Simulation summary

## AgO₄I (No. 121), (100)-oriented surface, 7.8 Å thin film
r²SCAN results
electron affinity (EA): 6.23 eV